Simulation summary

ZrICl in No. 12, sheet, 2-layer stack by mBEEF -> calculated band gap 0.79 eV
(110) Fe<sub>2</sub>Pt<sub>5</sub>Ni<sub>3</sub> surface in No. 123, thickness t = 7.6 Å by r2SCAN -> calculated band gap 0.00 eV
(11-20) HgAs<sub>2</sub> surface in No. 164, thickness t = 7.4 Å by HSE06 -> calculated band gap 1.05 eV
trigonal BaPdSbO₆ in P312, (112̄0) surface plane, film thickness 10.5 Å by HSE06 -> calculated band gap 0.42 eV
CaPdPtGe<sub>2</sub> in No. 129 by PBEsol+DMFT -> calculated band gap 0.00 eV
Ta<sub>3</sub>In, (110) film, approximately 7 Å thick, with Mg on the outermost In sites by HSE06 -> calculated band gap 0.00 eV
Pd<sub>3</sub>AuBi<sub>6</sub>Sb<sub>2</sub> in No. 148 by HSE06 -> calculated band gap 0.00 eV
(100) CsNaHgTe<sub>2</sub> surface in No. 119, thickness t = 4.8 Å by HSE06 -> calculated band gap 1.82 eV